Calculated properties

We ran MACE-MPA-0 (machine-learned potential) on ordered CaTe₀.₇₅Se₀.₂₅ [Pm-3m, No. 221] and found that its atomic volume is 31 A^3/atom.
We ran RPBE on ordered Ta₀.₅Nb₀.₅Rh₃ [P4/mmm, No. 123] (remark: doubtful: it includes the strain energy of another functional's geometry) and found that its E_f is -0.5 eV atom⁻¹.
When GaNiTlF₆ [P-31c, No. 163] is calculated with r2SCAN, the largest atomic spin magnetic moment is 1.790 μB.
When GeSi₂N₄ [P2₁/m, No. 11] (-1% uniaxial strain parallel to [010]) is calculated with PET-OMat-S (machine-learned potential), the atomic volume is 11 A^3/atom.